## CuAu-I ordered InGaAs2, platinum incorporated on the gallium sublattice, spin magnetic moments of 1 and 0 μB in charge states 0 and -1, respectively
r2SCAN meta-GGA results
remark: one charge would lose its carrier to a band; such values missed their lab check
PL FWHM (0 K, hole capture, initial charge -1): 0.09 eV